{"formula": "Al2 Ba3 Ge1 Si1", "case": "(100) thin film, thickness: approx. 11 Å, indexing: ordered cell, substitution: Cd for outermost Al", "xc": "HSE06", "workfunction [eV]": 3.0}
{"formula": "As1 Ge3 La1 Rh6", "sg": "No. 187", "case": "bismuth-for-germanium substitution, 1/9 substitution", "xc": "PET-MAD-S 1.6 (machine-learned potential)", "energy of substitution [eV]": 1.8}
{"formula": "Hg2 Mg2 S7 Zn3", "sg": "No. 8", "xc": "PBEsol", "E_f [eV/atom]": -0.8}
{"formula": "germanium diselenide", "sg": "No. 43", "xc": "B3LYP", "computed width of the largest electronic gap close to E_F [eV]": 2.857, "computed E_gap (HOMO-LUMO) [eV]": 2.857, "measured": "GeSe2 (amorphous): optical gap 2.18 eV (298 K, Tauc gap)"}
{"formula": "Mg1 O8 Ta2 Ti1", "sg": "No. 5", "xc": "PBEsol", "computed width of the largest electronic gap close to E_F [eV]": 2.994, "computed E_gap (HOMO-LUMO) [eV]": 2.994}
{"formula": "BaCrS2", "sg": "P4/nmm", "case": "Fe substituting for Cr, 1 in 8", "xc": "r2SCAN", "net spin magnetisation per cell [μB]": 0.000, "maximum spin magnetic moment on a single atom [μB]": 3.408}
{"formula": "Ge7S3SeTe3", "sg": "P1", "case": "neutral Se vacancy, 70-atom cell, from the pure elements", "xc": "optB88-vdW", "remark": "doubtful: it includes the strain energy of another functional's geometry", "defect formation energy [eV]": 1.1}
{"formula": "Pb1 Se1 Sn4 Te4", "sg": "No. 139", "case": "(100) face, d_slab = 6.6 Å", "xc": "r2SCAN", "mean nearest-neighbour distance [angstrom]": 2.955, "film thickness (nucleus to nucleus) [angstrom]": 4.338, "shortest interatomic distance [angstrom]": 2.777}
{"formula": "Ni1 P1 Rh1", "sg": "No. 129", "case": "(100) face, d_slab = 5.2 Å", "xc": "r2SCAN", "mean nearest-neighbour distance [angstrom]": 2.245, "film thickness (nucleus to nucleus) [angstrom]": 3.474, "shortest interatomic distance [angstrom]": 2.210}
{"formula": "In2AlGaSSe3", "sg": "Pm", "xc": "HSE06+D3(BJ)", "E_f [eV/atom]": -0.7}
{"formula": "SnSi15", "sg": "Pmm2", "case": "B substituting for Si (site 2 of 11), 1 in 30", "xc": "HSE06", "computed width of the largest electronic gap close to E_F [eV]": 0.578, "computed E_gap (HOMO-LUMO) [eV]": 0.000}
{"formula": "P1 S2 Se3 Y6", "sg": "No. 12", "case": "neutral nitrogen at an interstitial site, 36 atoms per supercell", "xc": "r2SCAN", "displacement d_max of the most displaced host atom [angstrom]": 0.471}